Calculated properties

compound	symmetry	system	method	remark	result	measured
MgVCl<sub>6</sub>	R-3, rhombohedral	-	MACE-MPA-0 (machine-learned potential)	-	compression modulus 16 GPa	-
Mg2CdZn2Te5	I-4m2	-	HSE	-	lowest ω<sub>opt</sub>(Γ) (< 0 if imaginary) 35.24 cm-1	-
Sc2ZnAl	P4/mmm	-	HSE	-	Debye temperature derived from elastic moduli 453.3 K	-
SrCaAg<sub>2</sub>Au<sub>2</sub>Si<sub>4</sub>	C222, orthorhombic	-	r²SCAN	without LO-TO splitting	top zone-centre optical mode 427 cm-1	-
Sr<sub>2</sub>Y	I4/mmm, tetragonal	-	GGA-PBEsol	doubtful: the average over energy may be far from the value at the Fermi level itself, and can even change the other way	mean density of states in a window of roughly ±0.2 eV centred on E<sub>F</sub> 1.944 states/eV per atom	-
Rb<sub>6</sub>OTe<sub>2</sub>	Fm-3m, cubic	-	r²SCAN	-	unit cell dimension a 11.09 Å; ρ 3.816 g cm⁻³; mean nearest-neighbor separation 2.920 Å; average Rb nearest-neighbor distance 2.633 Å	-
Zr2InS	R3m	-	SOGGA11	-	formation enthalpy -1.07 eV/atom	-
MgBeSbH	P3m1, trigonal	-	rSCAN	-	mean density of states in a window of roughly ±0.2 eV centred on E<sub>F</sub> 0.109 states/eV per atom	-
Cs<sub>2</sub>BaSrCl<sub>6</sub>	P4/m, tetragonal	-	PET-OMat-S+D3(BJ) (machine-learned potential)	-	Hill-averaged shear modulus G<sub>H</sub> 7.80 GPa; modulus of elasticity (Hill average) 20.68 GPa; largest normal-mode wavenumber at the simulation cell's Brillouin-zone center 229.0 cm-1; Poisson's ratio from the Hill-averaged bulk and shear moduli 0.325; isotropic aggregate V<sub>P</sub> 3.109 km/s; v<sub>t</sub> (polycrystal) 1.584 km/s	-
BaLi2HfSe3S	Cm	-	HSE	-	theoretical minimum direct energy gap 3.442 eV; harmonic average of the effective mass of holes over crystal directions 0.741 mₑ	-
Cd<sub>2</sub>Zn<sub>3</sub>S<sub>2</sub>Se<sub>3</sub>	R3m, rhombohedral	-	SOGGA	-	volume per atom 23.1 Å^3/atom	-
TiVGaAl	Pmmm, orthorhombic	-	HISS	-	lowest ω<sub>opt</sub>(Γ) (< 0 if imaginary) 190.1 cm-1	-
ZrSiO<sub>4</sub> (zirconium silicate)	P6<sub>3</sub>mc, hexagonal	-	r²SCAN	-	ρ 2.172 g cm⁻³; mean nearest-neighbor separation 1.676 Å; unit cell dimension a 5.837 Å; c-axis lattice parameter 9.501 Å; average of the 4 shortest interatomic distances from the Zr site 1.949 Å	ZrSiO4 (zircon, I41/amd): density 4670 kg/m³
SrCaAu<sub>2</sub>Ga<sub>2</sub>	P-3m1, trigonal	-	HSE12s+SOC	-	mean density of states in a window of roughly ±0.2 eV centred on E<sub>F</sub> 0.471 states/eV per atom	-
ZnHg2TeSSe	P21	-	Stillinger-Weber (force field)	-	Hill-averaged shear modulus G<sub>H</sub> 21.99 GPa; modulus of elasticity (Hill average) 58.71 GPa; Poisson's ratio from the Hill-averaged bulk and shear moduli 0.335; isotropic aggregate V<sub>P</sub> 3.494 km/s; v<sub>t</sub> (polycrystal) 1.741 km/s; Debye temperature derived from elastic moduli 194.1 K	-
BaSrMg	F-43m, cubic	-	MS-B86bl	-	mean density of states in a window of roughly ±0.2 eV centred on E<sub>F</sub> 1.752 states/eV per atom; mean Fermi speed 2.447 10⁵ m/s	-
bismuthinite (bismuth sulfide)	Pnma, orthorhombic	+1.2% [010]/[100] shear strain	HSE06+D3	without LO-TO splitting	top zone-centre optical mode 315 cm-1	-
CsKH<sub>2</sub>I<sub>4</sub>	I422, tetragonal	-	r2SCAN+D4	-	formation enthalpy -1.04 eV/atom	-
SrZnGa2Sn	Imm2	-	GGA-PBEsol	without LO-TO splitting	top zone-centre optical mode 229 cm-1	-
Nb<sub>5</sub>Sn	P2/m, monoclinic	-	GGA-PBEsol	doubtful: it relaxed to a cell whose proportions differ from the given one's by over 8%	theoretical E<sub>gap</sub> 0.00 eV	-
Ga<sub>5</sub>Al<sub>3</sub>N<sub>8</sub>	R3m, rhombohedral	-	HSE	-	volume per atom 11.0 Å^3/atom	-
Cd2Zn2SeTe3	P-4m2	-	GGA-PBEsol	-	electron effective mass 0.06 mₑ	-
SrCaPt<sub>3</sub>Zn	R3m, rhombohedral	+1.5% uniaxial deformation along [1-100], cell otherwise fixed	HSE	-	theoretical E<sub>gap</sub> 0.00 eV	-
Li<sub>2</sub>TlAlSe<sub>4</sub>	I-4, tetragonal	-1% biaxial strain parallel to (001)	HSE	-	theoretical E<sub>gap</sub> 2.38 eV	-